Re_4 on clean α-Al₂O₃(0001), adsorption only, no surface reaction | DFT (PBEsol) (remark: the same calculation in r2SCAN+rVV10 missed its lab check; the flat form isn't level) | energy of the heaped or upright form less the flat-lying form -0.16 eV
beta-Si₃N₄ (0001) surface, 6.0 NH₂/nm² + 6.0 NH/nm², reaction N-H* + MoF6 → N-MoF5* + HF (first ligand exchange), A = 1.50 nm² per surface cell | r2SCAN+rVV10 (remark: not checked against measurements; other bonds change too) | energy of reaction between isolated reactants and isolated products -0.95 eV | reaction energy ΔE, separated reactants → adsorbed products (before desorption) -1.01 eV | desorption energy of the volatile product 0.07 eV
one Sr atom on free-standing graphene with a divacancy whose 4 rim atoms each carry one H | r2SCAN+rVV10 (remark: not checked against measurements) | through-plane migration barrier across the sheet from the landing site 3.47 eV | ΔE‡ for passage through the sheet from the most stable site 3.56 eV
bare Cu(111) slab, reaction Hf(NMe2)4 → C8H23HfN4* + H* (by C-H scission; Hf(NMe2)4 = tetrakis(dimethylamido)hafnium) at a full inhibitor layer of butyl(dimethylamino)dimethylsilane (bound by SiMe2(nBu)(NMe2) → SiC8H20N* + ½ H2; 1.3 per nm²), A = 1.48 nm² per cell | rev-vdW-DF2//r2SCAN+rVV10 (remark: not checked against measurements) | ETS − E(separated reactants) 0.63 eV | surface reaction barrier starting from the adsorbed state 1.37 eV | reaction energy from the separated reactants to the adsorbed products 0.33 eV
the gas-phase dissociative electron attachment e⁻ + HfBr(NMe2)3 → Hf(NMe2)3 + Br⁻ | r2SCAN-D4//ωB97X-D3(BJ) (remark: not checked against measurements) | 0 K thermochemical threshold energy 1.70 eV
SrPd2Si2 (I4/mmm), r2SCAN structure | r2SCAN + spin-orbit coupling + Boltzmann transport with a constant mean free path (remark: the same calculation in r2SCAN missed its lab check; a component's sign depends on the scattering that is assumed) | initial slope dρ_H/dB of the ordinary Hall resistivity for B ∥ a at 295 K (negative if electron-like) 0.265 ×10⁻¹⁰ m³/C | low-field ordinary Hall coeff. (295 K, B ∥ c, n-type negative) 0.575 ×10⁻¹⁰ m³/C | ordinary ⟨RH⟩ (295 K, B → 0, orientation average) 0.368 ×10⁻¹⁰ m³/C
isolated O⁰–Tc⁰ atom pair, lowest state found, E(AB) − E(A) − E(B) | scalar-relativistic LDA (remark: not checked against measurements) | interaction potential at an internuclear distance of 0.15 Å 11241.5 eV | interaction potential at an internuclear distance of 0.2 Å 6589.0 eV | interaction potential at an internuclear distance of 0.25 Å 4126.3 eV | interaction potential at an internuclear distance of 0.3 Å 2689.5 eV | interaction potential at an internuclear distance of 0.35 Å 1823.1 eV | interaction potential at an internuclear distance of 0.4 Å 1283.0 eV
the aqueous cleavage of the Si-C bond of Si(OH)3-CH2OH (a cluster model of a low-k film, as made or after a plasma) by acid hydrolysis with H3O⁺, 3 further explicit waters, etchant at 1 mol/L, dissociative path | LC-ωPBE-D3(BJ)/SMD//B3LYP-D4 (remark: this method missed its lab check; probably too high, as the hydronium must stay beside the bond) | relative Gibbs energy of the pre-reactive complex (25 °C, separated reactants as zero) 29.8 kJ/mol | Gibbs energy of the first transition state relative to the separated reactants (Si-C breaks and H transfer, 25 °C) 190.4 kJ/mol | relative Gibbs free energy of the intermediate at 25 °C (bond broken and not replaced, separated reactants = 0) 126.3 kJ/mol | ΔG of the product complex vs. separated reactants (25 °C) -78.2 kJ/mol